First-principles data

Compound, Symmetry, Case, Method, Remark, Result
the aqueous cleavage of the Si-H bond of Si(AsH2)(SiH3)(OH)-H (a cluster model of silicon with arsenic) by water, -, "3 further explicit waters, in pure water, associative path", B3LYP-D4/C-PCM, this method missed its lab check, Gibbs energy change at 25 °C on going from the structure at the foot of the ωB97M-V barrier to the one at its top 107.3 kJ/mol
the reaction CH3NCH* → CH3NC* + H* on Mo(321), -, -, RPBE//rev-vdW-DF2, -, activation barrier relative to the adsorbed reactant 0.58 eV
magnesium oxide, Fm-3m, "N-for-O substitution, uncharged, spin magnetic moment 1 μ_B", r2SCAN + T-matrix and Boltzmann transport, this method missed its lab check; leaves out scattering by the defect's spin or reorientation; the change in the bonds probably reaches beyond the atoms calculated, defect concentration at which κ_latt(300 K) is 10% below its defect-free value 4.5e+19 cm^-3; defect concentration at which κ_latt(300 K) is 50% below its defect-free value 7.5e+20 cm^-3
amorphous InGaO_x (In/Ga = 1/2), -, "In atom (bonded to 5 O at 2.08 to 2.21 Å), quenched, defect-free, sample ID 2", r2SCAN, "such values missed their lab check, which had only other elements; a learned potential made the glass; the sign means little, as η is near 1", ¹¹⁵In quadrupolar coupling constant C_Q -194 MHz; electric field gradient asymmetry parameter 0.96
isolated system of one neutral chromium atom and one neutral nickel atom, -, "lowest-energy state found, zero impact parameter, as a function of c.m. collision energy", scalar-relativistic r2SCAN, not checked against measurements, r_min(E = 1 eV) 1.650 Å; r_min(E = 3 eV) 1.529 Å; r_min(E = 10 eV) 1.342 Å; r_min(E = 30 eV) 1.143 Å; r_min(E = 100 eV) 0.914 Å; r_min(E = 300 eV) 0.707 Å
cobalt, P6_3/mmc, "N interstitial migration, ferromagnetic, in the fastest direction, within the (001) plane", RPBE + harmonic transition-state theory, this method missed its lab check on diffusivities, log10 of the diffusion coefficient in m²/s at 100 °C -22.5; log10 of the diffusion coefficient in m²/s at 400 °C -15.2; log10 of the diffusion coefficient in m²/s at 800 °C -11.9; activation energy for diffusion from the Arrhenius slope at 400 °C 1.21 eV; log10 of the diffusion pre-exponential factor D_0 (m²/s) at 400 °C -6.2
α-quartz silica, -, "Mg–C defect pair (Mg_Si–C_Si), charge -1, spin 1/2, about C1 symmetry, nucleus: Si with 4 O at 1.60 to 1.66 Å, 1.66 Å from the atom with the most spin", HSE06, -, net spin within the atom's Voronoi cell -0.003 electrons; PAW-sphere s spin population of the atom -0.004 electrons; p-orbital spin population in the atom's PAW sphere -0.008 electrons; atomic d spin population ρ_d (PAW sphere) 0.003 electrons
beta-silicon carbide, -, Ba-for-C substitution, r2SCAN, -, "shortest Ba–Si separation, defect charge +4 2.72 Å; barium displacement from the lattice site in the +4 charge state 0.08 Å; shortest Ba–Si separation, defect charge +3 2.74 Å; barium displacement from the lattice site in the +3 charge state 0.07 Å; shortest Ba–Si separation, defect charge +2 2.75 Å; barium displacement from the lattice site in the +2 charge state 0.06 Å"
"slab model of the orthorhombic Pca21 ZrO2 (011) surface (free-standing, 8 cation layers)", -, "polar c axis, coverage of 5 H2O per 38 Å² on each face", one-shot HSE06 on r2SCAN+rVV10 orbitals and geometries, not checked against measurements; some molecules are loosely bound and turn easily; sensitive to the arrangement of H; the k-mesh can miss a band edge, "electron affinity from the bulk CBM at the positive polar surface 0.38 eV; electron affinity (EA) based on the bulk conduction band edge, on the face with negative polarisation charge 2.45 eV"
amorphous In-Ga-Zn oxide (In:Ga:Zn = 4:1:1), -, "O atom (neighbours Zn at 1.93 Å (which has 4 O), Zn at 1.94 Å (4 O), In at 2.08 Å (5 O), In at 2.37 Å (6 O)), defect-free, quenched sample 1", r2SCAN ΔSCF, not checked against measurements; a learned potential made the glass, "E_B(O 1s) − ⟨E_B(O 1s, defect-free film)⟩ 0.18 eV"
clean Si(001)-(2×1) under −1.5% biaxial strain, -, "reaction SiH4(g) → SiH3* + H* (dissociative adsorption) at the two atoms of one dimer (bare Si and bare Si), 2.29 nm² surface cell", HSE06-D3(BJ)//r2SCAN+rVV10, r2SCAN+rVV10 missed its lab check on barriers, ΔE‡ (from the adsorbed state) 0.30 eV; relative energy of the transition state (zero = separated reactants) -0.21 eV; reverse barrier 2.09 eV
amorphous InGaZnO4 cooled from the melt at 3 K/ps, -, "O atom (bonded to 2 Ga and 1 Zn at 1.83 to 2.00 Å), quenched, defect-free, sample ID 1", HSE06 on r2SCAN geometries, such values missed their lab check; a learned potential made the glass, C_Q(¹⁷O) 5.30 MHz
isolated system of one neutral chromium atom and one neutral iodine atom, -, "lowest state identified, spin-unrestricted SCF", scalar-relativistic r2SCAN, -, net number of unpaired spins at a separation of 0.9 Å 1; net number of unpaired spins at a separation of 1 Å 3; net number of unpaired spins at a separation of 1.1 Å 3; net number of unpaired spins at a separation of 1.2 Å 3; net number of unpaired spins at a separation of 1.3 Å 5; net number of unpaired spins at a separation of 1.4 Å 5
dissociative attachment process e + NF2Br → Br⁻ + NF2 in the gas phase, -, -, CCSD(T)//ωB97X-D3(BJ), not checked against measurements, 0 K thermochemical threshold energy -2.25 eV
the aqueous equilibrium [As(OH)3] + C2H4O2 ⇌ [As(C2H3O2)(OH)2] + H2O, -, "ligand, in any protonation state: acetate", PBE0-D3(BJ)/SMD//B3LYP-D4 with 12 explicit outer waters, "not checked against measurements, and ωB97M-V/SMD's mean absolute error on binding constants is 1.8 log units; a structure keeps a stray imaginary mode", logarithm of the equilibrium constant (log_10 K) at 25 °C -1.4
"polar orthorhombic (Pca2_1) Hf0.5Zr0.5O2, Gd on 12.5% of cation sites, Ti on 6.25% of cation sites, compensating O vacancies on 3.12% of O sites", -, "zero stress, single Hf13Zr13Gd4Ti2O62 SQS, lowest-energy unconstrained switching path found, 32 f.u. reversed", HSE06 on r2SCAN+rVV10 geometries, the polar phase is strongly distorted; 4f levels left out, calculated energy band gap (at the transition state) 4.74 eV
amorphous Si44N62H26 (a model of SiN:H at 20 at.% H concentration), -, "reaction Si-H + HF → Si-F + H2 of one molecule with one Si-H bond, one 1.47 Å bond taken as typical, bond lengths at the attacked Si: 1.47 Å to H and 1.74, 1.75, 1.77 Å to N, outgoing H attached to 1 Si", transition-state theory on r2SCAN+rVV10, not checked against measurements; the glass is a bond-switching model; may be several orders of magnitude too high; no tunnelling or back reaction, "log10 of the reaction rate constant k in s⁻¹ at 25 °C, starting from the molecular precursor state beside the bond -19.6; log₁₀ k_eff (effective rate per bond in s⁻¹, equilibrium with 1 bar gas, 25 °C) -19.6"
hafnium oxide, Pca2_1, Re-for-Hf substitution, DD-RSH-CAM, "spin-orbit coupling matters here, and is left out; less sure for a partly filled d or f shell", (1-/0) thermodynamic transition level above the valence band edge 5.19 eV; (1-/0) thermodynamic transition level below the conduction band edge 1.91 eV
gaseous AlMe(NMe2)⁻, -, "singlet, anion of: (dimethylamido)(methyl)aluminium", ωB97X-D3(BJ), -, r(Al-C) (center to ligand) 2.053 Å; Al-N internuclear distance 1.875 Å; C–Al–N angle 101 degrees
"thermal AB-cycle ALD of Al3Ti (A = TiCl4, B = Al(C2H5)3) on Al-terminated Al3Ti(110)", -, "doses: 10 Pa for 2 s then 100 Pa for 10 s, with 5 s purges", a mean-field microkinetic model on RPBE//rev-vdW-DF2 (worse than guessing on published processes), "this model missed its lab check; saturation is unsure, as dense layers rebuild the surface; etching; that may be false, as this functional puts deposition too far uphill; the amount may depend on the film's assumed reach; the co-reactant alone keeps depositing its own metal", "net GPC (Al, 400 °C) -11 atoms/nm²; net GPC (Ti, 400 °C) -3.7 atoms/nm²"
amorphous InGaZnO_x (In/Ga/Zn molar ratio 2/1/3), -, "O atom (neighbours Ga at 1.88 Å (which has 5 O), Zn at 2.02 Å (5 O), In at 2.21 Å (6 O), In at 2.38 Å (4 O); 3.44 Å from the defect) at an O vacancy (charge 0; the missing O was bonded to 1 In, 1 Ga and 2 Zn; nearest metals Zn at 1.7 Å, In at 1.7 Å, Ga at 2.0 Å, Zn at 2.4 Å and Zn at 3.5 Å)", r2SCAN, not checked against measurements; a learned potential made the glass; it may ionize in a larger cell; includes a lasting rearrangement of the glass; with the core hole its sign may differ, "initial-state O 1s core-level binding energy shift relative to the O average in the defect-free film -0.20 eV; ΔE_B(O 1s, initial state) with respect to the same site in the defect-free cell -0.68 eV"
S⁻ formation from gas-phase GeS by electron attachment with loss of atomic Ge, -, -, PBE0-D3(BJ)//ωB97X-D3(BJ), not checked against measurements; an atom's spin-orbit lowering may be too small, 0 K thermochemical threshold energy 3.49 eV
gas-phase reaction SiCl2F2 → SiClF2 + Cl, -, -, RPBE//PBE0-D3(BJ), -, ΔH_r(T = 298 K) 431.9 kJ/mol
germanium-I, -, "H–vacancy defect pair (H_i–V_Ge), at the measured lattice, charge -3, C3v symmetry, local vibrational mode: the 2nd highest of 2, a bend or wag of H across its bond to Ge, 2-fold degenerate", r2SCAN, "the cell may be too small; less sure, as it changed much in a smaller cell", fraction of the mode's kinetic energy localized on the defect's H atom 0.94; kinetic energy fraction of the mode localized on a Ge neighbor at 1.54 Å from the defect H 0.02